First-principles data

When a two-dimensional (2D) nanosheet of NbSe$_{2}$Cl$_{2}$ in P-1, triclinic (2 monolayers) is calculated with r2SCAN+D3(BJ), the calculated energy gap is 1.30 eV.
When the (11-20) surface of Be2HgZnTe4 in P3m1 (4.2 Å film) is calculated with r2SCAN meta-GGA, the calculated energy gap is 2.75 eV.